r²SCAN+U run on FeTi2TaO8 (Cmmm) finished: heat of formation = -2.93 eV/atom
r2SCAN run on ZrNi2BeBC (I4mm), (107) slab, non-spin-polarized finished: surface energy per unit area = 2.20 J m-2
r2SCAN run on BiTeF (P4/nmm) finished: volumetric mass density = 8.73 g/cm^3, energy relative to competing phases = 192 meV atom⁻¹, E_coh per atom = 2.93 eV/atom
HSEsol run on Al3BC (Pnma) finished: total magnetic moment per atom = 0.00 μB/atom